- Cs₄NpO₅ in I4: r2SCAN+U absolute value of the spin moment μS at the Np site (SOC included) 0.92 μ_B
- C₆H₄CsNO₃ in P2₁/c: r2SCAN+rVV10 elastic constant C11 55.1 GPa, elastic constant C12 18.3 GPa, elastic constant C13 13.9 GPa, elastic constant C22 32.6 GPa, elastic constant C23 13.7 GPa, elastic constant C33 18.4 GPa
- SrAg₂In in P6₃/mmc: r2SCAN meta-GGA mean Bader atomic volume of strontium 21.3 Å³, mean Bader atomic volume of silver 27.1 Å³, mean Bader atomic volume of indium 29.0 Å³
- RbGeVI₆ in P312: r2SCAN+U+rVV10 valence band effective density of states Nv at 300 K 7.8e+19 cm^-3, energy separation to the next valence band of the same spin 0.54 eV, energy distance to the opposite-spin VBM 0.23 eV
- ordered Ga₀.₇Al₀.₃ in C2/m: r2SCAN meta-GGA elastic constant C46 6.7 GPa
- K₃Zr(SO₄)F₅·H₂O in P2₁/c: r2SCAN meta-GGA occupation n_3p per S atom 1.2, VBM-referenced center of mass of the occupied S 3p partial DOS -5.68 eV, occupation n_2p per O atom 4.9, VBM-referenced center of mass of the occupied O 2p partial DOS -2.49 eV, occupation n_2p per F atom 5.6, VBM-referenced center of mass of the occupied F 2p partial DOS -2.52 eV
- La2MnPt4Ge3 in P-4m2: r2SCAN meta-GGA cell volume per atom 19.5 Å3/atom
- Ba₃Sb₂P in P6̄2m: r2SCAN+rVV10 energy separation between the two highest valence bands 0.00 eV
- MnPd₆Pt₅ in Cmmm: r2SCAN meta-GGA mean Bader atomic volume of manganese 10.1 Å³, mean Bader atomic volume of palladium 14.4 Å³, mean Bader atomic volume of platinum 16.7 Å³
- CuCr5S8 in F-43m: r2SCAN meta-GGA electronic DOS at the Fermi energy 0.35 per eV per atom
- Rb₄Pa₃US₁₂ in Im3̄m: r2SCAN+rVV10 calculated band gap in the presence of spin-orbit coupling 0.96 eV
- HoHg3 in P63/mmc: r2SCAN meta-GGA E_form -0.41 eV/atom
- Cs₂LiTiCl₆ in Immm: r2SCAN+U+rVV10 shifted to the HSE06 gap real part of the refractive index for E ∥ a at 589 nm 1.84, refractive index nb at 589 nm 1.83, index of refraction for c-polarized light (589 nm) 1.81
- Cu₂TiS₄ in Imma: r2SCAN meta-GGA cell volume per atom 17.8 Å3/atom
- CsRb₃K₂I₆ in C2/m: r2SCAN+rVV10 ΔE_hull 15 meV/atom, atomization energy per atom 2.86 eV/atom, ρ_calc 3.53 g/cm³, formation enthalpy with spin-orbit coupling -1.691 eV/atom
- VO(SO₄)·6H₂O in P1̄: r2SCAN+U+rVV10 electron mass 11° off the a-axis 29 m0, electron effective mass along a direction 9° from [11̄1] 42 m0
- YMgNpO₆ in P3̄1c: r2SCAN meta-GGA energy separation between the two highest valence bands 0.18 eV
- MgIn₂S₄ (magnesium indium sulfide) in P1̄: r2SCAN+rVV10 mean Bader atomic volume of magnesium 6.1 Å³, mean Bader atomic volume of indium 17.8 Å³, mean Bader atomic volume of sulfur 31.2 Å³
- Sr5Pt3 in P4/ncc: r2SCAN meta-GGA density of states at the Fermi energy including spin-orbit interaction 0.37 per eV per atom
- Mn₃GeN in Pm3̄m: r2SCAN meta-GGA E_form -0.37 eV/atom
- Tb₆OsI₁₀ in P1̄: r2SCAN+rVV10 occupation n_5d per Tb atom 2.1, occupation n_5d per Os atom 7.0, VBM-referenced center of mass of the occupied Os 5d partial DOS -2.26 eV, occupation n_5p per I atom 5.3, VBM-referenced center of mass of the occupied I 5p partial DOS -4.12 eV
- PbCd(SeO4)2 in R-3: r2SCAN meta-GGA electron DOS mass mde 0.65 m0, Nc at 300 K 1.3e+19 cm^-3, CB1–CB2 separation 1.28 eV, mh* 5.6 m0, mh* (DOS) 11 m0, valence band effective density of states Nv at 300 K 9.4e+20 cm^-3
- SrVH₂O in I4/mcm: r2SCAN meta-GGA occupation n_3d per V atom 3.8, VBM-referenced center of mass of the occupied V 3d partial DOS -1.52 eV, occupation n_2p per O atom 5.2, VBM-referenced center of mass of the occupied O 2p partial DOS -3.99 eV, occupation n_1s per H atom 1.4, VBM-referenced center of mass of the occupied H 1s partial DOS -5.05 eV
- ordered SrMg₂Ga₁.₅Al₀.₅ in P4̄m2: r2SCAN meta-GGA mean Bader atomic volume of strontium 21.6 Å³, mean Bader atomic volume of magnesium 9.1 Å³, mean Bader atomic volume of gallium 43.2 Å³, mean Bader atomic volume of aluminum 35.8 Å³